Simulation summary

Within DFT (r2SCAN), a film of largely disordered LaPd on a-HfSiO4, with 2 O/nm² at the interface (remark: a learned potential made the glass) is found to have a work function of the metal surface exposed by separating the interface of 2.535 eV and a rigid work of separation of 2.983 J m⁻².